First-principles data

According to r²SCAN+D3(BJ), Na4SeSO8 (F222) has a calculated min. direct gap of 4.742 eV.